Compound & Space group & Case & Functional & Remark & Result \\
\hline
monoclinic HfO$_{2}$ & P2$_{1}$/c & Sn incorporated on the Hf sublattice next to an interstitial Cu atom, charge 0, spin 1/2, about C1 symmetry, nucleus: O with 1 Cu at 2.03 Å and 3 Hf at 2.12 to 2.18 Å, 2.58 Å from the atom with the most spin & HSE06 & this charge is never the stable one & ¹⁷O A$_{iso}$ -104 MHz; anisotropic ¹⁷O hyperfine coupling constant b (A∥ = a + 2b) -13.0 MHz; e²qQ/h for ¹⁷O -2.33 MHz; quadrupole asymmetry parameter 0.51; spin density integrated over the atom's Voronoi cell 0.094 electrons; atomic s spin population ρ$_{s}$ (PAW sphere) 0.012 electrons \\
alpha-Al$_{2}$O$_{3}$ & - & Hf incorporated on the Al sublattice next to interstitial O, charge +2, spin 1/2, about C1 symmetry, nucleus: O with 4 Al at 1.88 to 2.08 Å and 1 O at 2.16 Å, 2.16 Å from the atom with the most spin & r2SCAN on HSE06 geometries & in a test radical the isotropic part was over 25% off the all-electron value & ¹⁷O A$_{iso}$ -47.2 MHz; anisotropic ¹⁷O hyperfine coupling constant b (A∥ = a + 2b) -41.5 MHz \\